With HSE06-D3(BJ)//r2SCAN+rVV10, we obtain for a neutral Zn atom on Ga's site in clean GaAs(001) beta2(2x4) (2.55 nm² cell) (remark: r2SCAN+rVV10 missed its lab check; a carrier lies partly on the slab's underside; its electronic state is in doubt; may include the trapping of the dopant's carrier) a segregation energy from the sixth atomic layer to the second atomic layer (a fourfold site) (negative if favourable) of -0.01 eV, a segregation energy from the sixth atomic layer to the second atomic layer (a threefold site) (negative if favourable) of -0.45 eV and a ΔE(6→4), negative when favorable of -0.37 eV.